Simulation summary

RPBE gives diffusion of the pair of substitutional Ta and a vacancy on Al sites along the Σ5 (210)[001] symmetric tilt grain boundary in L12 Al3Sc (remark: not checked against measurements) a segregation energy relative to the same defect in bulk Al3Sc (negative = favourable) of -1.13 eV.
RPBE gives diffusion of the interstitial F along the coincidence interface of Al3Sc(111) with Ta-terminated WC-type TaN(0001) (1:4 surface unit cells, twist angle 0°, in-plane strain in TaN of -1.6% and -1.6%) (remark: the same calculation in r2SCAN missed its lab check; an idealized interface) a segregation energy relative to the same defect in bulk Al3Sc (negative = favourable) of -0.24 eV.